Computed values

BaSSe (space group Cc) by DFT-LDA → average electron effective mass 0.25 m0
Li2S4SnZn (space group Pmn21) by SCAN → average electron effective mass 0.31 m0
O8Te3Zn2 (space group C2/c), (001) plane strained biaxially by +3% by GGA-PBEsol → average electron effective mass 1.08 m0
BaO6SrZr2 (space group R3m), (0001) plane strained biaxially by +2.25% by GGA-PBEsol → average electron effective mass 0.54 m0
HfO9Pb3Ti2 (space group Pmm2) by PW91 (remark: doubtful) → average electron effective mass 1.14 m0
Ag2BaS4Sn (space group I222), biaxially strained by +1% in the (001) plane, cell otherwise fixed by r²SCAN → average electron effective mass 0.32 m0
O4TaY (space group P-4m2) by GGA-PBEsol (remark: doubtful) → average electron effective mass 0.65 m0
GaHf2NbO8 (space group I-4) by GGA-PBEsol → average electron effective mass 1.50 m0
w-BN (space group P63mc) by r²SCAN → average electron effective mass 0.41 m0
BiF10P (space group P-1) by PBE+D3 → average electron effective mass 1.73 m0
N4Zr3 (space group I-43d) by GLLB-SC → average electron effective mass 0.64 m0
C2SiTi (space group P63mc), (0001) plane strained biaxially by -1% by GGA-PBEsol → average electron effective mass 0.34 m0
ordered In0.5Al1.5O3 (space group R3), (10-10) plane strained biaxially by -1.5% by GGA-PBE → average electron effective mass 0.36 m0
O2Ti (space group P3221) by LDA+U → average electron effective mass 1.40 m0 [experiment: O2Ti (anatase, I41/amd): electron mass = 1 m_e (single crystal)]
In3GaSe3S, sheet, +2.4% biaxial strain in its plane by r²SCAN → average electron effective mass 0.20 m0
B2LiNaO4 (space group I-4), under an applied pressure of 3 GPa by GGA-PBE → average electron effective mass 0.65 m0
ordered Cd0.5Zn0.5F2, 2D slab by PW91 → average electron effective mass 0.56 m0
AlGaIn2O6 (space group R3), using the Sc2GaAlO6 cell parameters by GGA-PBE → average electron effective mass 0.23 m0
I2Sn, 2D slab by WC → average electron effective mass 0.27 m0
Li4TaBiNb2O12 (space group R3), +3% uniaxial strain along [0001], other dimensions held by optB88-vdW → average electron effective mass 2.43 m0
AlGa2InO6 (space group Cm), (001) plane strained biaxially by +1.6% by GGA-PBE → average electron effective mass 0.22 m0
MnN2O6 (space group Pa-3), -2% uniaxial strain along [111] by GGA-PBEsol (remark: doubtful) → average electron effective mass 2.05 m0
OSn (space group Pmn21) by DFT-LDA → average electron effective mass 0.29 m0
Te2W, 2D slab by GGA-PBE → average electron effective mass 0.31 m0
Cu2Se (space group Pn-3m), under an applied pressure of 4.5 GPa by r²SCAN → average electron effective mass 0.24 m0
Cd2PbSSe2 (space group Imm2) by GLLB-SC → average electron effective mass 0.42 m0
Ge3N8Si2Sn (space group Pm) by GGA-PBE → average electron effective mass 0.31 m0
C6Si5Sn (space group P3m1) by GFN1-xTB (tight binding) → average electron effective mass 0.84 m0
AlAs3Ga3P (space group Amm2), +1.6% [010] uniaxial strain, lateral dimensions fixed by GGA-PBE → average electron effective mass 0.05 m0
ordered InSe0.75S0.25 (space group P-6m2) by optB88-vdW (remark: doubtful: the gap is so narrow that the bands may be inverted) → average electron effective mass 0.07 m0
GaAlO3 (space group R32), -2.4% biaxial strain in the (11-20) plane by GGA-PBEsol → average electron effective mass 0.34 m0
BaBi4Mg4Sr (space group P-3m1) by GGA-PBE → average electron effective mass 0.03 m0